Computed values

Crystal	Space group	Theory	Result
Sc$_{4}$Fe$_{2}$AlSi$_{3}$	P2$_{1}$/m, No. 11	DFT-r2SCAN	D$_{calc}$ 3.93 g/cm3; formation energy ΔE$_{cp}$ relative to the most competing phases 51 meV/atom; cohesive energy 4.91 eV/atom; density of states at the Fermi level 0.51 per eV per atom
Be$_{9}$B$_{2}$C$_{4}$	R3m, No. 160	r2SCAN+rVV10	D$_{calc}$ 2.49 g/cm3; formation energy ΔE$_{cp}$ relative to the most competing phases 39 meV/atom; cohesive energy 5.45 eV/atom